Computed values

cubic BP, boron-site gallium, charge-neutral / HSE06 / on-site force constant of Ga (in any direction) 20.4 eV/Å²